Computed values

* triclinic C14H22Cl4N4 in P-1, no. 2: r2SCAN+rVV10 chlorine 3p occupation number per atom 5.7, occupied Cl 3p band center relative to the valence band maximum -0.42 eV
* orthorhombic W2CoIr5 in Amm2, no. 38: DFT-r2SCAN C11 625 GPa, C12 192 GPa, C13 230 GPa, C22 653 GPa, C23 195 GPa, C33 609 GPa
* 6R-CaGe2 in R-3m: DFT-r2SCAN Ge–Ge nearest-neighbor distance 2.53 Å, shortest Ca–Ge distance 3.02 Å
* BaLa2RuO7 in P21/c: DFT-r2SCAN m_e* along c 13 m_0, m_e* (⊥ bc) 24 m_0, m_e*[010] 44 m_0
* tetragonal V3WMo4 in P4/mmm, no. 123: DFT-r2SCAN optical reflectivity R at 450 nm 56 %, optical reflectivity R at 550 nm 58 %, optical reflectivity R at 633 nm 59 %, optical reflectivity R at 650 nm 60 %
* Cs3MnBr5 in I4/mcm: r2SCAN+U+rVV10 E_VBM − E_VBM(opposite spin) 0.06 eV, E_CBM(opposite spin) − E_CBM 0.04 eV
* tetragonal Hf2CuSb3 in P-4m2, no. 115: DFT-r2SCAN DOS(E_F) 0.49 per eV per atom
* orthorhombic Ca2Rh2As in Fdd2, no. 43: DFT-r2SCAN resistivity × MFP, worst axis 58.7 ×10⁻¹⁶ Ω m²
* rhombohedral NaBiTe2 in R-3m, no. 166: r2SCAN+rVV10 formation enthalpy -0.64 eV atom⁻¹
* monoclinic C5H4ClNO2 in P2_1/c, no. 14: r2SCAN+rVV10 formation enthalpy -0.15 eV atom⁻¹
* tetragonal K3PdCl5 in P4/mbm, no. 127: r2SCAN+rVV10 mean atomic volume 27.0 Å3/atom
* rhombohedral SrPt6Ga12 in R-3m, no. 166: DFT-r2SCAN ħω_p 2.02 eV, root-mean-square Fermi velocity 4.12 ×10⁵ m/s, resistivity–mean free path product (ρλ) 54.1 ×10⁻¹⁶ Ω m², minimum unscreened plasma frequency 1.95 eV, plasma frequency along the direction where it is highest 2.05 eV, ρλ along the most favorable axis 52.6 ×10⁻¹⁶ Ω m²